First-principles data

compound & case & theory & remark & result \\
\hline
m-HfO2 & copper-on-hafnium substitution (Cu_Hf) & HSE06 & a further charge may be stable; this method missed its lab check & highest stable charge q 2 e \\
amorphous SiO2 with 4.1 OH per nm² & etch step (*O)2SiF2 + HF(g) → (*O)SiF3 + *OH (HF breaking the Si-O back bond), at a site where one Si atom starts bonded to F at 1.58, F at 1.58, O at 1.59, O at 1.61 Å, 1.45 nm² cell & transition-state theory on r2SCAN+rVV10 & this method missed its lab check on barriers; one patch of a glass that a learned potential made; one site of one small amorphous model; the surface is metastable, as it has a lower form & log10(k/s⁻¹) from the adsorbed state at 25 °C -4.4; log10(k/s⁻¹) from the adsorbed state at 250 °C 2.7; log10(k/s⁻¹) from the adsorbed state at 600 °C 6.5 \\